The reaction NH2* + aniline → NHPh* + NH3 on NH2-terminated α-cristobalite SiO2(101) (4.9 NH2/nm²) (10 Pa gas pressure, 1.63 nm² cell) was studied in transition-state theory on r2SCAN+rVV10 (remark: this method missed its lab check on sticking probabilities; the slab has a lower form; the surface is metastable, as it has a lower form), where its Arrhenius activation energy for reaction from the adsorbed state (250 °C) equals 1.44 eV, its log₁₀ of the Arrhenius prefactor for the surface reaction starting from the adsorbed state, in s⁻¹, at 250 °C equals 11.7, its log10 of the forward rate constant from the adsorbed state (s⁻¹) at 250 °C equals -2.2, its log10(k_−1/s⁻¹) for the reverse step at 250 °C equals -1.8 and its log10 of the reaction probability at 250 °C equals -13.2.

The reaction BH3(g) → BH2* + H* (dissociative adsorption) at the two atoms of one dimer (bare Ge and bare Ge) on clean 2×1 surface of pseudomorphic Si0.75Ge0.25(001) with the Si in-plane lattice parameter (in-plane strain −1.0%) (2.36 nm² surface cell) was studied in HSE06-D3(BJ)//r2SCAN+rVV10 (remark: not checked against measurements; one random arrangement of the alloy), where its pre-reaction adsorption energy, negative when bound equals -1.49 eV and its E(product) − E(separated reactants) equals -1.42 eV.

Within HSE06, Fe adatom on a freestanding 2H-WS2 monolayer is found to have a q at EF = E_VBM + Eg/2 of 1 e, a q_max (stable charge states) of 1 e and a q_min (stable charge states) of 0.00 e.

Within r2SCAN+rVV10, Si(110), with one H on each top Si atom, after adsorbing 2.4 HF per nm² (1.25 nm² cell) (remark: a rebuilt layer, which a real surface needn't reach) is found to have a no. of broken back bonds (whole cell) of 3.